Simulation summary

r2SCAN+rVV10 gives a surface O atom (bonded to Si, and to Hf of the adsorbate; 0.4 Å below the adsorbate-free surface's top heavy atom) beside the adsorbed product of the step Hf-O-H* + ZrCl4 → Hf-O-ZrCl3* + HCl (earlier: HfCl4 binds at O-H and loses Cl as HCl, then H2O replaces the grafted group's Cl with OH, releasing HCl (three times)) on hydroxylated α-cristobalite SiO2(101) (single silanols, 4.9 OH/nm²) (surface coverage 0.61 nm⁻²) (remark: the product may have lower forms) a bond length O-Si of 1.62 Å and a bond length O-Hf (to the adsorbate) of 1.93 Å.